Simulation summary

Crystal  Space group  Theory  Result
rhombohedral Mg6In12Ga  R-3, rhombohedral  DFT-r2SCAN  Ga 4p PDOS per atom integrated over occupied states 2.6; mean energy of the filled gallium 4p states measured from the Fermi level -3.51 eV
cubic EuPd3B  Pm-3m, cubic  DFT-r2SCAN  B 2p PDOS per atom integrated over occupied states 2.5; mean energy of the filled boron 2p states measured from the Fermi level -4.18 eV
monoclinic C12H22IPSi  P21, monoclinic  r²SCAN+rVV10  Si 3p PDOS per atom integrated over occupied states 1.9; C 2p PDOS per atom integrated over occupied states 3.4; P 3p PDOS per atom integrated over occupied states 2.5; H 1s PDOS per atom integrated over occupied states 0.6; centroid of the occupied H 1s PDOS (E_VBM = 0) -5.19 eV; I 5p PDOS per atom integrated over occupied states 5.7
orthorhombic La3Rh2Ge3  Cmcm, orthorhombic  DFT-r2SCAN  Ge 4s PDOS per atom integrated over occupied states 1.4; mean energy of the filled germanium 4s states measured from the Fermi level -8.52 eV; Ge 4p PDOS per atom integrated over occupied states 2.8; mean energy of the filled germanium 4p states measured from the Fermi level -2.48 eV
tetragonal CeNpS4  P4/mmm, tetragonal  DFT-r2SCAN  S 3p PDOS per atom integrated over occupied states 4.4; centroid of the occupied S 3p PDOS (E_VBM = 0) -2.01 eV
monoclinic C5H2F4N2  P21/c, monoclinic  r²SCAN+rVV10  C 2p PDOS per atom integrated over occupied states 2.2; centroid of the occupied C 2p PDOS (E_VBM = 0) -6.34 eV; H 1s PDOS per atom integrated over occupied states 0.5; centroid of the occupied H 1s PDOS (E_VBM = 0) -7.91 eV; N 2p PDOS per atom integrated over occupied states 3.9; centroid of the occupied N 2p PDOS (E_VBM = 0) -5.12 eV
orthorhombic BaCu2Ge  Pmmn, orthorhombic  DFT-r2SCAN  Ge 4p PDOS per atom integrated over occupied states 3.9; mean energy of the filled germanium 4p states measured from the Fermi level -2.86 eV
orthorhombic Y2CoNi  Amm2, orthorhombic  DFT-r2SCAN  Y 4d PDOS per atom integrated over occupied states 2.1; mean energy of the filled yttrium 4d states measured from the Fermi level -1.90 eV; Co 3d PDOS per atom integrated over occupied states 7.8; mean energy of the filled cobalt 3d states measured from the Fermi level -2.20 eV; Ni 3d PDOS per atom integrated over occupied states 8.9; mean energy of the filled nickel 3d states measured from the Fermi level -2.01 eV
DyZrSb  I4/mmm  r²SCAN+rVV10  Dy 5d PDOS per atom integrated over occupied states 2.3; mean energy of the filled dysprosium 5d states measured from the Fermi level -1.90 eV; Zr 4d PDOS per atom integrated over occupied states 3.2; mean energy of the filled zirconium 4d states measured from the Fermi level -1.49 eV; Sb 5s PDOS per atom integrated over occupied states 1.4; mean energy of the filled antimony 5s states measured from the Fermi level -9.96 eV
Ca2RhIn  Cm  r²SCAN+rVV10  Rh 4d PDOS per atom integrated over occupied states 8.8; mean energy of the filled rhodium 4d states measured from the Fermi level -1.93 eV; In 5s PDOS per atom integrated over occupied states 1.5; mean energy of the filled indium 5s states measured from the Fermi level -5.74 eV; In 5p PDOS per atom integrated over occupied states 2.8; mean energy of the filled indium 5p states measured from the Fermi level -2.03 eV
tetragonal La2Ni4SnGe3  P-4m2, tetragonal  DFT-r2SCAN  Ge 4p PDOS per atom integrated over occupied states 3.1; mean energy of the filled germanium 4p states measured from the Fermi level -3.12 eV
orthorhombic K2BaHgSb2  Pmc21, orthorhombic  r²SCAN+rVV10  Sb 5s PDOS per atom integrated over occupied states 1.8; centroid of the occupied Sb 5s PDOS (E_VBM = 0) -8.46 eV; Sb 5p PDOS per atom integrated over occupied states 4.6; centroid of the occupied Sb 5p PDOS (E_VBM = 0) -1.30 eV
Cs2NiCrSe4  C2/c  r²SCAN+rVV10  Se 4p PDOS per atom integrated over occupied states 4.7; centroid of the occupied Se 4p PDOS (E_VBM = 0) -2.58 eV
hexagonal NiPd5  P-62m, hexagonal  DFT-r2SCAN  Ni 3d PDOS per atom integrated over occupied states 8.6; mean energy of the filled nickel 3d states measured from the Fermi level -2.32 eV; Pd 4d PDOS per atom integrated over occupied states 9.3; mean energy of the filled palladium 4d states measured from the Fermi level -2.59 eV
orthorhombic Rb2CuICl3  Aea2, orthorhombic  r²SCAN+U+rVV10  Cl 3p PDOS per atom integrated over occupied states 5.7; centroid of the occupied Cl 3p PDOS (E_VBM = 0) -1.83 eV
La2Pd5Sn2  P4/mmm  DFT-r2SCAN  La 5d PDOS per atom integrated over occupied states 2.0; mean energy of the filled lanthanum 5d states measured from the Fermi level -2.62 eV; La 4f PDOS per atom integrated over occupied states 0.2; mean energy of the filled lanthanum 4f states measured from the Fermi level -2.26 eV; Pd 4d PDOS per atom integrated over occupied states 9.3; mean energy of the filled palladium 4d states measured from the Fermi level -3.00 eV
triclinic Na4CrO4  P-1, triclinic  r²SCAN+U  Cr 3d PDOS per atom integrated over occupied states 4.0; centroid of the occupied Cr 3d PDOS (E_VBM = 0) -3.68 eV; O 2p PDOS per atom integrated over occupied states 5.1; centroid of the occupied O 2p PDOS (E_VBM = 0) -3.47 eV
triclinic Na2InVBr6  P1, triclinic  r²SCAN+U+rVV10  In 5s PDOS per atom integrated over occupied states 1.9; centroid of the occupied In 5s PDOS (E_VBM = 0) -2.48 eV; In 5p PDOS per atom integrated over occupied states 0.9; V 3d PDOS per atom integrated over occupied states 3.4; centroid of the occupied V 3d PDOS (E_VBM = 0) -2.30 eV; Br 4p PDOS per atom integrated over occupied states 5.5
orthorhombic AgSO4  Pnma, orthorhombic  DFT-r2SCAN  Ag 4d PDOS per atom integrated over occupied states 9.4; centroid of the occupied Ag 4d PDOS (E_VBM = 0) -2.52 eV; S 3p PDOS per atom integrated over occupied states 1.2; centroid of the occupied S 3p PDOS (E_VBM = 0) -6.63 eV; O 2p PDOS per atom integrated over occupied states 4.9; centroid of the occupied O 2p PDOS (E_VBM = 0) -3.56 eV
trigonal Mg2NiI6  P-31m, trigonal  r²SCAN+U+rVV10  Ni 3d PDOS per atom integrated over occupied states 8.5; centroid of the occupied Ni 3d PDOS (E_VBM = 0) -3.58 eV; I 5p PDOS per atom integrated over occupied states 5.6; centroid of the occupied I 5p PDOS (E_VBM = 0) -1.65 eV
TmCuAs2  P4/nmm  DFT-r2SCAN  Tm 5d PDOS per atom integrated over occupied states 2.2; Cu 3d PDOS per atom integrated over occupied states 9.7; mean energy of the filled copper 3d states measured from the Fermi level -3.05 eV; As 4s PDOS per atom integrated over occupied states 1.6; mean energy of the filled arsenic 4s states measured from the Fermi level -11.16 eV; As 4p PDOS per atom integrated over occupied states 3.7
Sc2CoGa2  C2/m  DFT-r2SCAN  Ga 4p PDOS per atom integrated over occupied states 2.6; mean energy of the filled gallium 4p states measured from the Fermi level -2.46 eV
Li2EuGeSeS3  Cm  DFT-r2SCAN  Se 4p PDOS per atom integrated over occupied states 4.7; centroid of the occupied Se 4p PDOS (E_VBM = 0) -3.66 eV; S 3p PDOS per atom integrated over occupied states 4.8; centroid of the occupied S 3p PDOS (E_VBM = 0) -4.02 eV
triclinic Cu(NO3)2·6H2O  P-1, triclinic  r²SCAN+U+rVV10  N 2p PDOS per atom integrated over occupied states 1.8; centroid of the occupied N 2p PDOS (E_VBM = 0) -7.78 eV; H 1s PDOS per atom integrated over occupied states 0.4; centroid of the occupied H 1s PDOS (E_VBM = 0) -7.22 eV; Cu 3d PDOS per atom integrated over occupied states 9.2; centroid of the occupied Cu 3d PDOS (E_VBM = 0) -3.03 eV
LaIn2S4  Cmcm  DFT-r2SCAN  S 3p PDOS per atom integrated over occupied states 4.6; mean energy of the filled sulfur 3p states measured from the Fermi level -4.02 eV
tetragonal RaLaNiRuO6  I-4, tetragonal  r²SCAN+U  Ru 4d PDOS per atom integrated over occupied states 5.6; centroid of the occupied Ru 4d PDOS (E_VBM = 0) -4.07 eV; O 2p PDOS per atom integrated over occupied states 5.0; centroid of the occupied O 2p PDOS (E_VBM = 0) -2.77 eV
rhombohedral KLiBe2Cl6  R-3, rhombohedral  r²SCAN+rVV10  K 3p PDOS per atom integrated over occupied states 6.0; centroid of the occupied K 3p PDOS (E_VBM = 0) -10.77 eV; Cl 3p PDOS per atom integrated over occupied states 5.5; centroid of the occupied Cl 3p PDOS (E_VBM = 0) -1.18 eV
monoclinic V4CN  P21/c, monoclinic  DFT-r2SCAN  V 3d PDOS per atom integrated over occupied states 3.8; mean energy of the filled vanadium 3d states measured from the Fermi level -2.32 eV; C 2p PDOS per atom integrated over occupied states 3.4; mean energy of the filled carbon 2p states measured from the Fermi level -4.57 eV; N 2p PDOS per atom integrated over occupied states 4.1; mean energy of the filled nitrogen 2p states measured from the Fermi level -6.30 eV
SrPt2CuGa  I-4m2  DFT-r2SCAN  Pt 5d PDOS per atom integrated over occupied states 9.2; mean energy of the filled platinum 5d states measured from the Fermi level -3.31 eV; Cu 3d PDOS per atom integrated over occupied states 9.8; mean energy of the filled copper 3d states measured from the Fermi level -2.47 eV; Ga 4s PDOS per atom integrated over occupied states 1.4; mean energy of the filled gallium 4s states measured from the Fermi level -6.59 eV
trigonal BiGaSeO6  P-31c, trigonal  DFT-r2SCAN  Bi 6s PDOS per atom integrated over occupied states 1.9; centroid of the occupied Bi 6s PDOS (E_VBM = 0) -8.42 eV; Bi 6p PDOS per atom integrated over occupied states 1.2; centroid of the occupied Bi 6p PDOS (E_VBM = 0) -4.52 eV; Ga 4s PDOS per atom integrated over occupied states 0.5; centroid of the occupied Ga 4s PDOS (E_VBM = 0) -6.78 eV
hexagonal Pd2PTe2  P63/mmc, hexagonal  r²SCAN+rVV10  P 3p PDOS per atom integrated over occupied states 3.5; mean energy of the filled phosphorus 3p states measured from the Fermi level -3.78 eV; Pd 4d PDOS per atom integrated over occupied states 9.1; mean energy of the filled palladium 4d states measured from the Fermi level -3.83 eV; Te 5s PDOS per atom integrated over occupied states 1.9; mean energy of the filled tellurium 5s states measured from the Fermi level -11.73 eV
monoclinic NiMnSe4  P2/m, monoclinic  r²SCAN+rVV10  Ni 3d PDOS per atom integrated over occupied states 8.6; mean energy of the filled nickel 3d states measured from the Fermi level -2.89 eV; Mn 3d PDOS per atom integrated over occupied states 5.3; mean energy of the filled manganese 3d states measured from the Fermi level -3.58 eV; Se 4p PDOS per atom integrated over occupied states 4.4; mean energy of the filled selenium 4p states measured from the Fermi level -3.46 eV